First-principles data

CCSD(T)//ωB97X-D3(BJ) gives the gas-phase dissociative electron attachment e⁻ + Hf(MeCp)Me → HfMe⁻ + MeCp (remark: not checked against measurements) a thermochemical threshold at 0 K of 4.18 eV.
r²SCAN ΔSCF on HSE06 geometries gives a Si atom (bonded to 3 O at 1.59 to 1.64 Å and 1 F at 1.62 Å; bonded to the added F; 0.5 Å into the amorphous SiO2 from the interface) at an O vacancy with added H and F (charge +2; 0.9 Å into the amorphous InGaZnO4 from the interface) in a stack of a-SiO2 on a-InGaZnO4 (model 2) (remark: atoms' shifts narrowly missed their lab check; one small model of the interface; the frozen core made Si's shifts 12% too large in test molecules) a Si 2p core-level shift with respect to the mean binding energy in the interior of a-SiO2 without the defect of 1.41 eV.